crystal; theory; remark; result
crystalline V3MoC4 electrode on amorphous ZrO2, with 2 interfacial O atoms per nm²; r2SCAN; a learned potential made the glass; "work function of the parted electrode 4.857 eV; unrelaxed work of separation 3.196 J/m²"
Ni3Sn4 (001) (C2/m)/Hf (10-11) (P63/mmc) stack; r2SCAN+rVV10; -; "work of separation 3.31 J/m²; shortest distance across 2.50 Å; contact potential 0.43 eV"